We ran PET-OMAD-S (machine-learned potential) on RuB (P63/mmc, no. 194) and found that its atomic volume is 10.0 Å^3/atom.
When Sr2AgAs (Fm-3m, no. 225) is calculated with PET-MAD-S 1.6 (machine-learned potential), the incompressibility is 38 GPa.
When ScCu2 (P6/mmm) (on the lattice of ScZn2) is calculated with r2SCAN-L, the D(E) averaged from about 0.2 eV below to about 0.2 eV above EF is 0.750 states/eV per atom and the Fermi-surface average of vF is 4.413 10⁵ m/s.
We ran r2SCAN meta-GGA on Heusler TiCu2Al (-0.8% biaxial strain in the (001) plane) and found that its frequency of the lowest Γ-point optical mode (negative values denote imaginary frequencies) is 144.9 1/cm.
We ran r2SCAN meta-GGA on Ba2Ag2SeTeH2 (P4mm) and found that its calculated minimum vertical band gap is 1.967 eV.
When Sb2Te5 (C2/m, no. 12) is calculated with rVV10 (remark: doubtful), the length of lattice vector a is 15.14 Å.
We ran DFT (PBEsol) on V7Cr (I4/mmm, no. 139) (+1.5% biaxial strain in the (001) plane) (remark: without LO-TO splitting) and found that its highest-frequency Γ mode without LO–TO splitting is 282 1/cm.
We ran r2SCAN meta-GGA on Sr2Ni4SiGe3 (Amm2, no. 38) and found that its mean bond length at the Ge site for 4-fold coordination is 2.360 Å.